DFT results

compound; method; remark; Ea for hopping along the fast-diffusion direction [eV]
a single Ta adatom on monolayer 1T-ZrS2; DFT-PBEsol; the same calculation in r2SCAN+rVV10 missed its lab check on barriers; 1.022